Calculated properties

* 0°-aligned SnS₂-on-ZrS₂ heterobilayer in the AbC AbC registry, stacking sequence read from the bottom up, capital letters denote anions, lattice-matched by strain: HSE06-D3(BJ) on r2SCAN+rVV10 geometries (remark: not checked against measurements) Δφ (electrostatic potential in vacuum, above minus below) -19.5 mV
* *AlF₃ → *AlF₂ + *F over Ru(0001): harmonic transition-state theory on RPBE//rev-vdW-DF2 log10 k_fwd (s⁻¹) at 200 °C 2.9, log10 k_fwd (s⁻¹) at 300 °C 4.7, log10 k_fwd (s⁻¹) at 400 °C 6.0, 300 °C reverse rate constant per site at unit coverages, log10(k/s⁻¹) 11.7, base-10 logarithm of the reactive sticking coefficient at 300 °C -4.9
* rhombohedral BaTiO₃, substitutional fluorine impurity at the oxygen site, dopant-favourable growth limit, (Δμ_F, Δμ_O) = (-5.43, -4.86) eV with respect to the elements: r2SCAN with HSE06 band edges (remark: not checked against measurements) defect formation energy ΔHD,q (q = +1, EF = EV) -3.49 eV, defect formation energy ΔHD,q (q = 0, EF = EV) 0.04 eV, formation energy (EF = Eg/2) -1.51 eV
* orthorhombic NiSi in Pnma, freestanding 0.84 nm (001) film, 12 atomic layers thick, terminated on each side by Si 0.59 Å above the next Ni plane before relaxation, ordered top-side F adsorption at 5.9×10¹⁴ atoms/cm², [010] transport at 300 K: RPBE on rescaled r2SCAN geometries (remark: not checked against measurements) ballistic Landauer conductance per unit width at μ − EF = -0.2 eV 6.05 G₀/nm, ballistic Landauer conductance per unit width at μ − EF = -0.1 eV 6.30 G₀/nm, ballistic Landauer conductance per unit width at μ − EF = +0.1 eV 6.15 G₀/nm, ballistic Landauer conductance per unit width at μ − EF = +0.2 eV 6.43 G₀/nm
* clean Rh(111), surface Rh atom (bonded to 9 Rh, and to F of the adsorbate; 0.1 Å above the adsorbate-free surface's top heavy atom; one of 3 alike) beside intact adsorbed TiF4, surface coverage 1.01 nm⁻²: PBEsol ΔSCF on r2SCAN+rVV10 geometries (remark: its lab check passed, but had no case like this) Rh 3d5/2 core-electron binding energy (CEBE) from EF on a scale anchored to one measured line 306.96 eV, Rh 3d5/2 CLS relative to the substrate component -0.26 eV
* HF adsorbed on amorphous Al₂O₃ with 7.2 F per nm², adsorbed without dissociation, 0.90/nm²: ωB97M-V//r2SCAN+rVV10 (remark: not checked against measurements; one small patch, and a learned potential made the glass; the surface is metastable, as it has a lower form; at best metastable, as a reacted form is lower in r2SCAN+rVV10; a bond of the surface opens) adsorption energy, negative when adsorption is favourable -0.90 eV
* clean C54-TiSi₂(001) with adsorbed CH₃, adsorbed without dissociation, 0.64/nm²: RPBE (remark: the thin slab distorts; the surface is metastable, as it has a lower form) closest bonding distance of adsorbate C to surface Si 1.96 Å
* monoclinic Ga₂O₃, substitutional tin impurity at the gallium site next to a missing gallium atom, at the energy minimum of the migration path: PBEsol (remark: depends on the cell's size; not checked against measurements) ΔV_rel (q = -2, EF = EV) 8.2 Å^3, relaxation volume for q = -2, EF at the CBM -6.4 Å^3